| compound | symmetry | method | crystal density [g cm⁻³] | mean nearest-neighbor separation [Å] | lattice parameter along the a axis [Å] | c-axis lattice parameter [Å] | average distance from the Al site to its 3 nearest neighbors [Å] |
|---|---|---|---|---|---|---|---|
| Al2MgN | P63/mmc, #194 | DFT-r2SCAN | 2.901 | 2.275 | 2.944 | 14.07 | 2.070 |